Simulation summary

Within GGA-PBE, α-Al$_2$O$_3$ is found to have an a-axis lattice constant of 4.800 Å, a length of lattice vector c of 13.10 Å, a ρ$_{calc}$ of 3.888 g/cm3, a mean NN distance of 1.872 Å and a minimum interatomic distance of 1.872 Å. Experiment gives it a = 4.75, c = 12.97 Å (corundum, 298 K) and a density of 3.9 g/cm³ (trigonal).
Within GGA-PBEsol, a substitutional tin impurity at the antimony site in GeSb$_2$Te$_4$ (R$\bar{3}$m) (substituted fraction x = 1/8) is found to have an a-axis lattice constant of 4.224 Å, a length of lattice vector c of 39.35 Å, a mean dopant-site bond length (CN = 6) of 3.063 Å and a volume change per atom of 0.269 %.
Within GGA-PBEsol, B3 ZnO is found to have an a-axis lattice constant of 4.550 Å. Experiment gives ZnO (F-43m) a = 4.463 Å (zinc blende).
Within GGA-PBEsol, SrVN$_2$ (P2$_1$/c) is found to have an a-axis lattice constant of 6.272 Å, a unit cell dimension b of 7.289 Å, a length of lattice vector c of 5.573 Å, a ρ$_{calc}$ of 4.764 g/cm3, a mean NN distance of 1.994 Å and a conventional unit-cell parameter β of 114.3 deg.